Calculated properties

r2SCAN meta-GGA predicts that LiNa2O9 (space group Imm2, orthorhombic) has an E_form of -0.58 eV atom⁻¹.
WC gives Y3Au2In (space group P4/mmm) (+2% biaxial strain in the (100) plane) a density of states within about 0.2 eV of the Fermi energy of 0.714 states/eV per atom, an E_strain of 5.964 meV/atom and an avg. in-plane stress (+ = tension) of 1.912 GPa.
rev-vdW-DF2 predicts that WNbCSn (space group P-3m1, trigonal) has a density of states within about 0.2 eV of the Fermi energy of 0.566 states/eV per atom.
HSE06 hybrid DFT gives B7N2P4As (space group R3m, rhombohedral) a calculated direct gap E_g,dir of 1.431 eV and a hole eff. mass (directional harmonic avg.) of 0.330 m_e.
r2SCAN meta-GGA gives CuCdLaCa (space group F-43m, cubic) an E_form of -0.21 eV atom⁻¹.
HSE06 hybrid DFT gives NbLu2PO8 (space group P-42m, tetragonal) an E_form of -3.15 eV atom⁻¹.
r2SCAN meta-GGA predicts that Sc3Ni2Hg (space group P4/mmm) (remark: without LO-TO splitting) has a highest Γ-point phonon frequency of 252 cm-1.
PBEsol+DMFT gives Pd4Au3Al (space group I4/mmm) (on the lattice of Pd4Zn3Al) a max. long-lived d moment (PM state) of 0.015 Bohr magnetons, a largest instantaneous d-shell magnetic moment of 0.651 Bohr magnetons and a quasiparticle mass enhancement 1/Z of 1.015.
DFT-LDA predicts that Zr2Se (space group P6_3/mmc, hexagonal) (under biaxial strain of +1.5% in the (11-20) plane) has a lowest zone-center optical phonon frequency (negative if imaginary) of 78.26 cm-1.
HSE06 hybrid DFT predicts that Fr2AsOClF4 (space group I4mm, tetragonal) (remark: doubtful: it includes the strain energy of another functional's geometry) has an energy of mixing ΔE_mix (reference states: Fr2AsOF5 and Fr2AsOCl5, both in space group I4mm) of 27.18 meV/atom.
WC gives CoMn2Ge (space group F-43m, cubic) ((001) in-plane biaxial strain of -3%, no out-of-plane cell relaxation) (remark: doubtful) a density of states within about 0.2 eV of the Fermi energy of 0.893 states/eV per atom, a mean Fermi velocity ⟨v_F⟩ of 1.213 10⁵ m/s, a near-E_F spin polarization of 86.39 % and a maximum spin magnetic moment on a single atom of 2.877 Bohr magnetons.
r2SCAN-L predicts that Li2O (space group Fm-3m) (+2.4% biaxial strain in the (110) plane, other dimensions held) has an E_strain of 6.428 meV/atom.
PET-OMat-S (machine-learned potential) predicts that ordered Cu2Sn0.5Si0.5S3 (space group Cm, monoclinic) (under biaxial strain of -1.2% in the (001) plane) (remark: without LO-TO splitting) has a highest Γ-point phonon frequency of 509 cm-1.
rMS-RPBEl predicts that VWTa2 (space group P4/mmm, tetragonal) has a density of states within about 0.2 eV of the Fermi energy of 1.226 states/eV per atom and a mean Fermi velocity ⟨v_F⟩ of 4.855 10⁵ m/s.
PET-OMat-S (machine-learned potential) predicts that ordered Al0.75In0.25P0.5As0.25Sb0.25 (space group P1, triclinic) has an E_form of -0.38 eV atom⁻¹.
PET-OMat-S (machine-learned potential) predicts that CuCo4Sc5 (space group P4/mmm, tetragonal) has an elastic modulus C44 of 50.55 GPa, a Voigt-Reuss-Hill Poisson ratio ν_VRH of 0.298, a polycrystalline longitudinal elastic wave velocity v_l of 5.563 km/s, a speed of sound (shear waves, polycrystal) of 2.985 km/s and an elastic Debye temperature θ_D of 396.9 K.